Crystal & Space group & Case & Functional & DOS near E$_F$ (about ±0.2 eV) [states/eV per atom] & avg. Fermi velocity v$_F$ [10⁵ m/s] & G$_{VRH}$ [GPa] & Isotropic Young's modulus in the Voigt–Reuss–Hill (VRH) scheme [GPa] & Elastic modulus C$_{11}$ [GPa] & Elastic modulus C$_{12}$ [GPa] \\
\hline
AgAl$_3$ intermetallic & Pm-3m & on the lattice of CuAl3 & GGA-PBEsol & 0.333 & 12.55 & 41.10 & 112.7 & 226.5 & 105.0 \\